Computed values

adsorbed CH₃CHCH₂N(CH₃)CH₃ → adsorbed CH₃CHCHN(CH₃)CH₃ + adsorbed H on θ-CuAl₂(101) with Al/Cu termination was studied in RPBE//rev-vdW-DF2 (remark: not checked against measurements), where its reaction energy with each species adsorbed separately equals 0.21 eV.

a free-standing (110) slab of polar orthorhombic (Pca21) ZrO₂ with 8 cation layers (polar axis [001], replacements of 3 O by 2 N, 1 per side per 37 Å² cell) was studied in r²SCAN+rVV10 (remark: not checked against measurements), where its mid-film polar off-centering as a proportion of bulk, measured along the bulk off-centering direction equals 77 % and its magnitude of the in-plane relative cation–anion displacement in the middle of the slab equals 0.222 Å.

interstitial gallium near the interface between amorphous SiO₂ and amorphous InGaZnO₄ in model 2 (distance to interface 2 = 2.3 Å, in a-SiO₂, CN(O) = 5 at q = +3, CN(O) = 1 at q = +1) was studied in hybrid DFT (HSE06) (remark: one site in one model; a metastable level; its depth differs with its charge; this method missed its lab check; includes rebonding), where its offset ΔQ of the potential energy minima in the configuration coordinate diagram, +2/+1 equals 22.6 amu^½ Å.

Within DFT (r2SCAN), the Al(Si)–C(Si) center in 3C-SiC (lowest-energy configuration for each charge state) (remark: one charge would lose its carrier to a band; not checked against measurements) is found to have a (0/+) CTL above the VBM of -0.19 eV, a pressure coefficient of ε(+1/0) − E_V of -20 meV/GPa and a pressure coefficient of the depth of the (+1/0) charge transition level below the conduction band edge of 18 meV/GPa.

The Te(P)–V(P) center in zinc-blende GaP [F-43m, No. 216] (charge +1, spin 1/2, about C1 symmetry, nucleus: Ga with 3 P at 2.37 to 2.38 Å, with the most spin) was studied in DD-PBE0 on HSE06 geometries (remark: this charge is never the stable one; the isotropic part lacks core polarization), where its Fermi contact term for ⁶⁹Ga equals 1546 MHz and its axial hyperfine coupling constant b of ⁶⁹Ga (with A∥ = a + 2b) equals 68.7 MHz.

Within optB88-vdW//rev-vdW-DF2, hydrogen transfer to the surface (CH₂* → CH* + H*) on Si-terminated TaSi₂(10-12) with an initial Si adatom density of 15.7 nm⁻² (periodic surface cell of 1.53 square nanometres) (remark: the same calculation in rev-vdW-DF2 missed its lab check on clean surfaces' barriers; the layer has a lower arrangement that the search missed; the barrier may be too high, as the path starts above the reactants' lowest state; the surface itself rearranges; the layer is metastable; only an estimate, as no saddle converged) is found to have an E_a from the adsorbed reactant of 1.97 eV and a ΔΔE_TS (covered − clean, each vs. gas phase) of 0.63 eV.

Within rev-vdW-DF2, atomic Cl adsorbed on Ru/Si-terminated CsCl-type RuSi(110) precovered with 14.4 Si per nm² (periodic surface cell of 0.97 square nanometres) (remark: this method missed its lab check on clean surfaces; the surface itself rearranges) is found to have an adsorption energy E_ads (negative = bound) of -3.47 eV and an adsorption energy penalty vs. the clean surface (positive = weaker binding) of -0.43 eV.

Within r²SCAN+rVV10, the band of the O-H stretch of OH bonded to Ga (one mode per cell) at the reacting site before the step O-GaMe2* + H2O → O-GaMe(OH)* + CH4 (earlier: GaMe3 binds at O-H and loses Me as CH4) on amorphous InGaZnO₄ surface model (OH coverage = 6.9 nm⁻²) (slab model with a cell area of 1.2 nm²) (remark: one small patch, and a learned potential made the glass) is found to have a mean length of the bonds involved in the stretch of 0.961 Å and a Cartesian force constant of the bonded pair projected onto the bond axis of 50.3 eV/Å².